Calculated properties

Compound & Space group & Theory & Lowest principal value of ρ$_e$-ph at room temperature from the r2SCAN functional [μΩ cm] & Resistivity anisotropy ρ$_{max}$/ρ$_{min}$ (r2SCAN) & Electrical resistivity due to phonon scattering at 77 K, calculated with Ziman's formula and the r2SCAN functional [μΩ cm] & Temperature coefficient of the phonon-limited resistivity at room temperature in r2SCAN [% per K] & Electron transport lifetime τ$_{tr}$ at room temperature (Drude model, r2SCAN) [fs] & Intraband plasma energy at the r2SCAN level [eV] \\
\hline
orthorhombic NiGe & Pnma & r2SCAN meta-GGA & 9.76 & 1.25 & 1.61 & 0.366 & 17.0 & 5.12 \\
cubic Laves phase LaAl2 & Fd-3m & r2SCAN meta-GGA & 50.14 & 1.00 & 8.04 & 0.363 & 6.9 & 3.77 \\
ScZrN$_2$ & P4/mmm & r2SCAN meta-GGA & 10.12 & 1.09 & 0.56 & 0.482 & 10.3 & 6.65 \\
Ca$_2$Pd$_4$Al$_3$ & Cmce & r2SCAN meta-GGA & 24.24 & 1.42 & 4.78 & 0.361 & 12.2 & 3.79 \\
Hf$_3$CN$_2$ & Immm & r2SCAN meta-GGA & 11.05 & 1.39 & 1.34 & 0.442 & 7.6 & 7.19 \\
Pr$_2$MgSi$_2$ & P4/mbm & r2SCAN meta-GGA & 45.80 & 1.19 & 7.25 & 0.371 & 13.9 & 2.61 \\